Computed values

[GGA-PBEsol] Sn3SiO8 (R-3): conduction-band effective mass = 0.17 m0
[GGA-PBE] Zr2SbAs3S12 (Pm): conduction-band effective mass = 0.75 m0
[r²SCAN] InCu7O4 (P2/m), +1.5% isotropic strain within the (100) plane (remark: doubtful: the gap is so narrow that the bands may be inverted): conduction-band effective mass = 0.19 m0
[AM05] YTaO4 (C2/m): conduction-band effective mass = 1.05 m0
[GGA-PBEsol] CsPbBr2Cl (P4/mmm), under biaxial strain of +1.6% in the (100) plane, other dimensions fixed: conduction-band effective mass = 0.21 m0
[GGA-PBEsol] pirquitasite (Ag2ZnSnS4) (I-4): conduction-band effective mass = 0.08 m0
[PBEsol+U] orthorhombic NaBF4: conduction-band effective mass = 0.62 m0
[GGA-PBEsol] CrMoO6, ultrathin sheet: conduction-band effective mass = 0.93 m0